Calculated properties

MoPt3 (space group Pmmm, orthorhombic)
functional: HSE
D(E) averaged from about 0.2 eV below to about 0.2 eV above E_F: 0.543 states/eV per atom
Fermi velocity averaged over the Fermi surface: 6.869 10⁵ m/s

IrCu8 (space group I4/mmm, tetragonal)
functional: GGA-PBEsol
D(E) averaged from about 0.2 eV below to about 0.2 eV above E_F: 0.470 states/eV per atom

CaCuAl (space group P-62m, hexagonal)
functional: SCAN
D(E) averaged from about 0.2 eV below to about 0.2 eV above E_F: 0.517 states/eV per atom

eta-AuSn4 (space group Ccce, orthorhombic), under uniaxial strain of +0.8% in the [001] direction
functional: HSE
D(E) averaged from about 0.2 eV below to about 0.2 eV above E_F: 0.391 states/eV per atom
energy relative to the unstrained structure: 0.282 meV per atom
applied uniaxial stress (σ > 0 for tension): 0.573 GPa